Simulation summary

r2SCAN predicts that interstitial hydrogen in the Σ5 (210)[001] symmetrical tilt boundary of L1_2-ordered Al3Sc (areal solute density 2.68 atoms/nm²) has a shortest H–Al interatomic distance of 1.78 Å, a shortest H–Sc interatomic distance of 2.03 Å and a segregation-induced normal expansion of the grain boundary, relative to the undecorated boundary of 0.02 Å.
r2SCAN gives H at the Σ11 (113) symmetric tilt boundary about [1-10] in fcc Al (interstitial site, solute coverage 7.56 atoms/nm²) a shortest H–Al interatomic distance of 1.78 Å and a segregation-induced normal expansion of the grain boundary, relative to the undecorated boundary of 0.21 Å.